Calculated properties

hybrid DFT (HSE06) run on GeO8SiU2 (I-4) (remark: doubtful: it includes the strain energy of another functional's geometry) finished: enthalpy of mixing ΔH_mix from the I41/a end members UGeO4 and USiO4 = -25.30 meV per atom